According to derived from Eliashberg theory (on r2SCAN's linear response, with PBEsol's spin-orbit correction), Zr2GeAsTe2 (space group P-4m2) has a Bc(0 K) of 0 mT.
According to r2SCAN0, Y3Ga5O12 (space group Ia-3d) has a net spin moment of 0.00 μB/atom.
According to r2SCAN, a scandium tellurate(011̄1) slab (space group P321) (remark: may be polar) has a surface energy of 1.35 J/m^2.
At the r2SCAN+rVV10 level, CsLiBrCl (space group P4/nmm) shows a bulk modulus B of 20 GPa.
According to HSE06 with independent particles, tristrontium aluminate (space group Cm) has an Abbe number νd calculated with HSE06 bands of 47.9, an electronic dielectric constant ε∞ (HSE06, IPA) of 2.66 and an absorption coefficient α at λ = 193 nm from the HSE06 band structure of 9.30 per μm.
According to r2SCAN+rVV10, a Mg4 Se1 Te3(230) slab (space group Pmn2₁) has a surface energy of 0.47 J/m^2.
At the r2SCAN level, F5 Li1 Zn2 (space group C2/c) (temperature: 300) shows a lattice thermal conductivity κL in the c direction at 300 K from the phonon BTE with the r2SCAN functional of 1.92 W m-1 K-1.
At the r2SCAN level, Co2 Ge2 Th1 (space group I4/mmm) shows a max. atomic moment of 0.99 μ_B, a μ_0M_s of 0.25 T, a modulus of the electron spin polarization P(EF) of 7 % and a FM stabilisation energy against the most favourable competing order of 8 meV per magnetic atom.
According to r2SCAN, barium squarate (space group I4/mcm) has an ω_max(Γ) without LO-TO splitting of 1820 cm^-1, a scattering efficiency S of the strongest band at Raman shifts from 120 to 400 cm⁻¹ of 314.6 10⁻⁹ per cm and steradian, a Raman area ratio A_peak/A_total (strongest peak within 120–400 cm⁻¹ over full spectrum) of 30 % and a Raman efficiency summed over all non-longitudinal modes between 120 and 400 cm⁻¹ of 720.9 10⁻⁹ per cm and steradian.
At the HSE06 level, As1 Ca1 P2 (space group P1̄) shows a heat of formation of -0.64 eV/atom.
At the r2SCAN level, murdochite-type Mg₆MnO₈ shows a max. atomic moment of 2.55 μ_B, a μ_0M_s of 0.00 T and a FM stabilisation energy against the most favourable competing order of -3 meV per magnetic atom.
At the r2SCAN level, β-SrCN2 (space group R-3m) shows a density of 3.08 g/cm3, a formation energy with respect to competing phases of -416 meV atom⁻¹ and a cohesive energy (E_coh) of 5.72 eV/atom.